{"compound": "F impurity at the bcc-Mo Σ11(113)[1-10] STGB", "system": "most stable site, one solute atom per 0.99 nm²", "method": "DFT (r2SCAN)", "minimum F-Mo distance from the solute [Å]": 2.15, "Bader charge of the F solute [e]": -0.82, "Voronoi cell volume of the F solute [Å^3]": 13.9}